DFT results

clean Si(001)-(2×1) with rebonded SB steps, reaction SiH3Cl(g) → SiH2Cl* + H* (dissociative adsorption) at the two atoms of the upper terrace's last dimer (bare Si and bare Si), 4.73 nm² slab cell by r²SCAN+rVV10 (remark: the steps were kept buckled, though a level form with spins is lower in some methods) → TS distance between the two Si atoms that become bonded 2.82 Å, R(H-Si) in the transition-state geometry, new bond 1.66 Å, TS bond length of the Si–H bond that is cleaved 1.62 Å, ν_i(TS), lower bound 61 1/cm